| Formula | Case | Theory | Remark | Result |
|---|---|---|---|---|
| monoclinic (P21/c) Hf0.5Zr0.5O2 with Sc on 12.5% of the cation sites and Nb on 12.5% of the cation sites | stress-free, one quasi-random Hf12Zr12Sc4Nb4O64 cell | r²SCAN | - | mean static permittivity (at fixed strain) 20.4; lowest principal static permittivity (at fixed strain) 16.5; middle principal static permittivity (at fixed strain) 21.3; highest principal static permittivity (at fixed strain) 23.3 |
| polar orthorhombic (Pca21) HfO2 with Sc on 6.25% of the cation sites and compensating vacancies on 1.56% of the O sites | (111) film at 0% biaxial strain, one quasi-random Hf30Sc2O63 cell | GGA-PBEsol | not checked against measurements | mean static permittivity (at fixed strain) 22.1; static permittivity normal to the film (at fixed strain) 21.9; mean optical permittivity 5.10; static permittivity along the long axis a (at fixed strain) 19.8; static permittivity along b (at fixed strain) 23.9; static permittivity along the polar axis c (at fixed strain) 22.8 |
| K-substituted polar orthorhombic ZrO₂ with K on 6.25% of cation sites and 4.69% of the O sites vacant to compensate it | stress-free, one quasi-random Zr30K2O61 cell | DFT-LDA | a more distorted form of the stress-free polar phase is lower | mean static permittivity (at fixed strain) 23.9; static permittivity along the long axis a (at fixed strain) 21.2; static permittivity along b (at fixed strain) 24.6; static permittivity along the polar axis c (at fixed strain) 25.8 |
| beryllium-doped tetragonal Hf₀.₅Zr₀.₅O₂ (space group P42/nmc) with Be on 3.12% of its cation sites and compensating vacancies on 1.56% of its O sites | clamped to the polar phase's (001) plane at -2% biaxial strain, in its own lowest orientation, one quasi-random Zr16Hf15BeO63 cell | r²SCAN | the same calculation in r2SCAN+rVV10 missed its lab check; the tetragonal cell is distorted, and is tetragonal only on average | mean static permittivity (at fixed strain) 40.5; static permittivity normal to the film (at fixed strain, with its fourfold axis in the film's plane) 52.4; lowest principal static permittivity (at fixed strain) 19.2; middle principal static permittivity (at fixed strain) 41.7; highest principal static permittivity (at fixed strain) 60.5 |
| noncentrosymmetric orthorhombic Pca2₁ polymorph of Hf₀.₅Zr₀.₅O₂ | (101) film at -3% biaxial strain, one quasi-random Hf16Zr16O64 cell | GGA-PBEsol | not checked against measurements | mean static permittivity (at fixed strain) 22.9; static permittivity normal to the film (at fixed strain) 24.5; mean optical permittivity 5.35; static permittivity along the long axis a (at fixed strain) 20.6; static permittivity along b (at fixed strain) 23.1; static permittivity along the polar axis c (at fixed strain) 24.9 |
| P21/c ZrO₂ with N substituting on 3.12% of anion sites, charge-balanced by O vacancies at 1.56% site concentration | clamped to the polar phase's (001) plane at 0% biaxial strain, in its own lowest orientation, Zr32O61N2 cell | DFT-LDA | not checked against measurements | mean static permittivity (at fixed strain) 19.4; static permittivity normal to the film (at fixed strain, with its long axis along the film's normal and its twofold axis in the film's plane) 16.5; mean optical permittivity 5.41; lowest principal static permittivity (at fixed strain) 16.3; middle principal static permittivity (at fixed strain) 20.6; highest principal static permittivity (at fixed strain) 21.2 |
| zinc and molybdenum co-doped ZrO₂, monoclinic P21/c polymorph, 3.12% and 3.12% of cation sites respectively | stress-free, one quasi-random Zr30ZnMoO64 cell | GGA-PBEsol | - | mean static permittivity (at fixed strain) 21.7; lowest principal static permittivity (at fixed strain) 17.8; middle principal static permittivity (at fixed strain) 22.7; highest principal static permittivity (at fixed strain) 24.7 |
| tetragonal-phase HfO₂ (P42/nmc) with substitutional nitrogen on 6.25% of the anion sublattice and 3.12% of oxygen sites left empty as compensating vacancies | stress-free, Hf32O58N4 cell | r²SCAN+rVV10 | this method missed its lab check; the tetragonal cell is distorted, and is tetragonal only on average | mean static permittivity (at fixed strain) 31.6; lowest principal static permittivity (at fixed strain) 21.3; middle principal static permittivity (at fixed strain) 33.6; highest principal static permittivity (at fixed strain) 39.9 |
| magnesium-doped tetragonal HfO₂ (space group P42/nmc) with Mg on 6.25% of its cation sites and compensating vacancies on 3.12% of its O sites | clamped to the polar phase's (001) plane at 0% biaxial strain, in its own lowest orientation, one quasi-random Hf30Mg2O62 cell | r²SCAN+rVV10 | this method missed its lab check; the tetragonal cell is distorted, and is tetragonal only on average | mean static permittivity (at fixed strain) 31.3; static permittivity normal to the film (at fixed strain, with its fourfold axis in the film's plane) 35.8; lowest principal static permittivity (at fixed strain) 19.1; middle principal static permittivity (at fixed strain) 33.8; highest principal static permittivity (at fixed strain) 41.1 |
| cobalt-doped tetragonal HfO₂ (space group P42/nmc) with Co on 6.25% of its cation sites and compensating vacancies on 3.12% of its O sites | stress-free, one quasi-random Hf30Co2O62 cell | HSE | the same calculation in r2SCAN+rVV10 missed its lab check; the tetragonal cell is distorted, and is tetragonal only on average | mean static permittivity (at fixed strain) 32.2; lowest principal static permittivity (at fixed strain) 18.9; middle principal static permittivity (at fixed strain) 29.9; highest principal static permittivity (at fixed strain) 47.7 |
| lanthanum-doped tetragonal ZrO₂ (space group P42/nmc) with La on 6.25% of its cation sites and compensating vacancies on 1.56% of its O sites | stress-free, one quasi-random Zr30La2O63 cell | r²SCAN | the same calculation in r2SCAN+rVV10 missed its lab check | mean static permittivity (at fixed strain) 64.6; lowest principal static permittivity (at fixed strain) 20.9; middle principal static permittivity (at fixed strain) 77.5; highest principal static permittivity (at fixed strain) 95.4 |
| scandium-doped tetragonal ZrO₂ (space group P42/nmc) with Sc on 6.25% of its cation sites and compensating vacancies on 1.56% of its O sites | clamped to the polar phase's (111) plane at 0% biaxial strain, in its own lowest orientation, one quasi-random Zr30Sc2O63 cell | r²SCAN | the same calculation in r2SCAN+rVV10 missed its lab check | mean static permittivity (at fixed strain) 50.5; static permittivity normal to the film (at fixed strain, with its fourfold axis at about 55° to the film's normal) 49.4; lowest principal static permittivity (at fixed strain) 19.2; middle principal static permittivity (at fixed strain) 65.6; highest principal static permittivity (at fixed strain) 66.7 |
| tetragonal (P42/nmc) Hf0.5Zr0.5O2 with La on 6.25% of the cation sites and compensating vacancies on 1.56% of the O sites | clamped to the polar phase's (001) plane at -1% biaxial strain, in its own lowest orientation, one quasi-random Hf15Zr15La2O63 cell | GGA-PBEsol | the same calculation in r2SCAN+rVV10 missed its lab check; the tetragonal cell is distorted, and is tetragonal only on average | mean static permittivity (at fixed strain) 59.5; static permittivity normal to the film (at fixed strain, with its fourfold axis in the film's plane) 57.2; lowest principal static permittivity (at fixed strain) 22.6; middle principal static permittivity (at fixed strain) 55.6; highest principal static permittivity (at fixed strain) 100.2 |
| dysprosium-doped Hf₀.₅Zr₀.₅O₂, monoclinic P21/c polymorph, 6.25% cation-site substitution, 1.56% of O sites vacant as compensation | stress-free, one quasi-random Hf15Zr15Dy2O63 cell | HSE | - | mean static permittivity (at fixed strain) 17.9; lowest principal static permittivity (at fixed strain) 15.5; middle principal static permittivity (at fixed strain) 18.3; highest principal static permittivity (at fixed strain) 19.8 |
| thulium-doped HfO₂, monoclinic P21/c polymorph, 12.5% cation-site substitution, 3.12% of O sites vacant as compensation | stress-free, one quasi-random Hf28Tm4O62 cell | HSE | - | mean static permittivity (at fixed strain) 16.7; lowest principal static permittivity (at fixed strain) 14.6; middle principal static permittivity (at fixed strain) 16.9; highest principal static permittivity (at fixed strain) 18.4 |
| Al-substituted polar orthorhombic HfO₂ with Al on 12.5% of cation sites and 3.12% of the O sites vacant to compensate it | (111) film at 0% biaxial strain, one quasi-random Hf28Al4O62 cell | r²SCAN | not checked against measurements; a more distorted form of the stress-free polar phase is lower | mean static permittivity (at fixed strain) 24.0; static permittivity normal to the film (at fixed strain) 26.2; mean optical permittivity 4.46; static permittivity along the long axis a (at fixed strain) 19.0; static permittivity along b (at fixed strain) 24.0; static permittivity along the polar axis c (at fixed strain) 29.0 |
| polar orthorhombic (Pca21) HfO2 with Sr on 6.25% of the cation sites and compensating vacancies on 3.12% of the O sites | (111) film at 0% biaxial strain, one quasi-random Hf30Sr2O62 cell | DFT-LDA | not checked against measurements | mean static permittivity (at fixed strain) 21.2; static permittivity normal to the film (at fixed strain) 22.0; mean optical permittivity 5.04; static permittivity along the long axis a (at fixed strain) 19.4; static permittivity along b (at fixed strain) 22.1; static permittivity along the polar axis c (at fixed strain) 22.1 |
| cation-anion co-doped m-ZrO₂ (P21/c), Ta on 3.12% of cation sites, N on 1.56% of anion sites | stress-free, one quasi-random Zr31TaO63N cell | r²SCAN+rVV10 | - | mean static permittivity (at fixed strain) 20.1; lowest principal static permittivity (at fixed strain) 16.2; middle principal static permittivity (at fixed strain) 21.4; highest principal static permittivity (at fixed strain) 22.7 |
| polar Pca2₁ phase of Hf₀.₅Zr₀.₅O₂ with 6.25 cat.% Ge | (001) film at -1% biaxial strain, one quasi-random Hf15Zr15Ge2O64 cell | DFT-LDA | not checked against measurements | mean static permittivity (at fixed strain) 22.6; static permittivity normal to the film (at fixed strain) 24.7; mean optical permittivity 5.30; static permittivity along the long axis a (at fixed strain) 19.0; static permittivity along b (at fixed strain) 24.2; static permittivity along the polar axis c (at fixed strain) 24.7 |
| cation–anion co-doped tetragonal Hf₀.₅Zr₀.₅O₂ (P42/nmc) with La on 6.25% of cation sites and F on 3.12% of anion sites | stress-free, one quasi-random Hf15Zr15La2O62F2 cell | DFT-LDA | the same calculation in r2SCAN+rVV10 missed its lab check | mean static permittivity (at fixed strain) 41.3; lowest principal static permittivity (at fixed strain) 22.9; middle principal static permittivity (at fixed strain) 45.1; highest principal static permittivity (at fixed strain) 56.0 |
| Hf₀.₂₅Zr₀.₇₅O₂ in the tetragonal P42/nmc phase with 6.25% germanium substitution on the cation sublattice | stress-free, one quasi-random Zr23Hf7Ge2O64 cell | r²SCAN+rVV10 | this method missed its lab check; the cell is held, and may deform if free | mean static permittivity (at fixed strain) 44.4; lowest principal static permittivity (at fixed strain) 18.8; middle principal static permittivity (at fixed strain) 53.5; highest principal static permittivity (at fixed strain) 61.0 |
| (La,Ti):Hf₀.₅Zr₀.₅O₂, tetragonal P42/nmc, 6.25% La plus 3.12% Ti cation-site substitution with compensating vacancies on 1.56% of O sites | stress-free, one quasi-random Zr15Hf14La2TiO63 cell | GGA-PBEsol | the same calculation in r2SCAN+rVV10 missed its lab check; the tetragonal cell is distorted, and is tetragonal only on average | mean static permittivity (at fixed strain) 43.7; lowest principal static permittivity (at fixed strain) 22.8; middle principal static permittivity (at fixed strain) 48.7; highest principal static permittivity (at fixed strain) 59.5 |
| La/Li-substituted SrTiO₃ in the perovskite structure (1 Sr-site La and 1 Sr-site Li per 8 f.u.) | lowest arrangement found, stress-free, space group Amm2, pseudocubic axes a ≤ b ≤ c, single domain at 0 K and fixed strain | r²SCAN+rVV10 with PBEsol's Born charges and ε∞ | this method missed its lab check; the cell is polar, so this may be a frozen ferroelectric's response; omits the quantum motion that keeps real SrTiO3 non-polar | mean static permittivity 93.3; static permittivity along a 147; static permittivity along b 66.5; static permittivity along c 66.5 |
| tetragonal (P42/nmc) Hf0.5Zr0.5O2 with Mg on 3.12% of the cation sites, compensating vacancies on 1.56% of the O sites and uncompensated vacancies on 3.12% of the O sites | stress-free, one quasi-random Zr16Hf15MgO61 cell | r²SCAN+rVV10 | this method missed its lab check; the tetragonal cell is distorted, and is tetragonal only on average; the cell is held, and may deform if free | mean static permittivity (at fixed strain) 33.6; lowest principal static permittivity (at fixed strain) 20.5; middle principal static permittivity (at fixed strain) 37.5; highest principal static permittivity (at fixed strain) 42.7 |